DFT results

Within ωB97M-V//r²SCAN+rVV10, the reaction Cl* + aniline → NHPh* + HCl on chlorinated monoclinic HfO2(-111) surface with 2.3 terminal and 6.9 bridging Cl atoms per nm² (simulation cell cross-section 1.31 nm²) (remark: r2SCAN+rVV10 missed its lab check on barriers; a lower path may exist; includes the strain of a crowded layer; the saddle may be that of another motion) is found to have an Ea from the adsorbed state of 1.54 eV and an ETS − E(separated reactants) of 0.81 eV.

Within transition-state theory on optB88-vdW//r²SCAN+rVV10, the reaction C12H28NSi* + H2 → SiMe2(nOct)(NMe2) + H* at a full inhibitor layer of (dimethylamino)dimethyl(octyl)silane (bound by SiMe2(nOct)(NMe2) → SiC12H28N* + ½ H2; 1.1 per nm²) on bare TiN(100) (1.78 nm² cell, gas at 10 Pa) (remark: r2SCAN+rVV10 missed its lab check on layers' densities and losses; crowded by its periodic images; the reference surface relaxed to a lower form) is found to have a base-10 logarithm of the per-site net rate in s⁻¹ at 150 °C, assuming no competing reactions of -13.2, a base-10 logarithm of the per-site net rate in s⁻¹ at 250 °C, assuming no competing reactions of -8.7, a base-10 logarithm of the per-site net rate in s⁻¹ at 350 °C, assuming no competing reactions of -5.7 and a base-10 logarithm of the per-site net rate in s⁻¹ at 450 °C, assuming no competing reactions of -3.6.